First-principles data

| crystal | system | theory | remark | min E_seg vs. substitutional solute in bulk Ti (E_seg < 0: segregation favored) [eV] |
|---|---|---|---|---|
| Cd atom at the [1-210]-axis symmetric tilt grain boundary on the (10-12) plane of hcp Ti | one impurity atom per 0.81 nm² | DFT (PBEsol) | the same calculation in r2SCAN missed its lab check | -0.13 |